DFT results

With r²SCAN, we obtain for Ba2Y2O5 (Pbam) (remark: or more) a hole effective mass in the heaviest direction of 50 m₀.
With a calculation of effective masses (r2SCAN on HSE06's structure, without spin-orbit coupling), we obtain for MgZnO2 (P3m1) a hole effective mass in the heaviest direction of 22.88 m₀, a hole DOS mass of 4.70 m₀, an energy separation to the next band at the valence band maximum of 0.00 eV, a minimum splitting between the top two valence bands near the VBM of 0.00 eV and an energy separation between the VBM and the opposite-spin valence band edge of 0.00 eV.
Calculations on Na2ZnPtO4 (P2/m, No. 10) with a calculation of effective masses (r2SCAN on HSE06's structure, without spin-orbit coupling) (remark: or more) yield a hole effective mass in the heaviest direction of 50 m₀.
Calculations on Rb8Na15AgSb8Se32 (I-4, No. 82) with r²SCAN yield a hole effective mass in the heaviest direction of 6.99 m₀, an energy separation to the next band at the valence band maximum of 0.38 eV, a minimum splitting between the top two valence bands near the VBM of 0.38 eV and an energy separation between the VBM and the opposite-spin valence band edge of 0.00 eV.
With r²SCAN, we obtain for BaSb2O6 (P-31m) a hole effective mass in the heaviest direction of 5.08 m₀, an energy separation to the next band at the valence band maximum of 0.22 eV, a minimum splitting between the top two valence bands near the VBM of 0.01 eV and an energy separation between the VBM and the opposite-spin valence band edge of 0.00 eV.
With r²SCAN, we obtain for MgBeTe2 (I-42d, No. 122) a hole effective mass in the heaviest direction of 0.69 m₀, an energy separation to the next band at the valence band maximum of 0.05 eV, a minimum splitting between the top two valence bands near the VBM of 0.00 eV and an energy separation between the VBM and the opposite-spin valence band edge of 0.00 eV.
With a calculation of effective masses (r2SCAN on HSE06's structure, without spin-orbit coupling), we obtain for grossite calcium dialuminate (remark: or more) a hole effective mass in the heaviest direction of 50 m₀.